First-principles data

ωB97M(2)//PBE0-D3(BJ) run on gas-phase reaction AlH3(SMe2) → AlH3 + Me2S (remark: this method missed its lab check) finished: BDE_298 = 87.0 kJ/mol